When a neutral native lithium interstitial (Li_i) in F6HHgLi2 in C2/m, no. 12 (30 atoms per supercell) is calculated with r2SCAN, the density of electronic states g(E) within roughly 0.4 eV on either side of the Fermi level is 0.204 states/eV per atom.

We ran r2SCAN+rVV10 on a neutral selenium-on-tungsten antisite defect (Se_W) (site 1 of 2) in S3Se5Ta2W2 in P3m1, no. 156 (48 atoms per supercell, pure elements as reference) and found that its defect formation energy is 5.03 eV.